Calculated properties

Formula, Symmetry, Case, Theory, net magnetic moment μ [μB/atom]
M-type GdTaO4, C2/c, "(110) surface, 4.8 Å film", r²SCAN, 1.17